{"compound": "amorphous InGaZnO4 of low density (4.75 g/cm³)", "system": "O atom (bonded to 2 In, 1 Ga and 1 Zn; 3.28 Å from the defect) at an O vacancy holding one H (charge -1; as H on metal; the missing O was bonded to 1 In and 3 Zn; nearest metals Zn at 1.7 Å, In at 2.0 Å, Zn at 2.3 Å, Zn at 3.1 Å and Zn at 3.2 Å)", "method": "r2SCAN", "remark": "such values missed their lab check; a learned potential made the glass; it may ionize in a larger cell; metals trap two of the electrons, and in HSE06 such forms are almost never as stable as charge +1", "C_Q (e²qQ/h) of ¹⁷O [MHz]": -2.81, "asymmetry ηQ of the quadrupole coupling tensor": 0.69}